ReMn2GeC in Cmcm by r²SCAN => largest atom-resolved magnetic moment 3.08 Bohr magnetons, saturation magnetization 0.00 T, modulus of the electron spin polarization P(EF) 0.00 %, E(lowest non-FM order) − E(FM) -27.2 meV per magnetic atom
VMnC in P4/mmm, #123 by r²SCAN => largest atom-resolved magnetic moment 3.13 Bohr magnetons, saturation magnetization 0.00 T, modulus of the electron spin polarization P(EF) 0.00 %, E(lowest non-FM order) − E(FM) -156 meV per magnetic atom